{"formula": "pristine am-Al₂O₃ surface", "case": "surface Al atom (bonded to 4 O, and to N of the adsorbate; 1.2 Å below the adsorbate-free surface's top heavy atom) beside intact adsorbed pyridine, coverage 0.90 × 10¹⁴ cm⁻²", "xc": "HSE06 ΔSCF on r2SCAN+rVV10 geometries", "remark": "one small patch, and a learned potential made the glass; a bond of the surface opens", "XPS chemical shift of Al 2p3/2 from the substrate component [eV]": 0.38}